First-principles data

crystal & case & theory & remark & energy of formation from CH$_4$(g), SiH$_4$(g) and H$_2$(g) [eV] \\
\hline
SiH$_2$CH$_3$ adsorbate on CoSi$_2$(111) (Si termination) precovered with diisopropyl-diazabutadiene at 0.7 nm⁻² & 1.49 nm² cell, iPr-dad: 1,4-diisopropyl-1,4-diazabutadiene & rev-vdW-DF2 & this method missed its lab check on clean surfaces & -0.71 \\